DFT results

[r2SCAN] Cu2Sb-type MnAlGe: growth of the moments for 1% more volume = 1.51 %
[PBEsol] Pr2Fe3Co6Si9 (I4/mmm) (remark: 4f moments left out): growth of the moments for 1% more volume = 2.29 %
[r2SCAN] MgCoNi (Imma): growth of the moments for 1% more volume = 0.67 %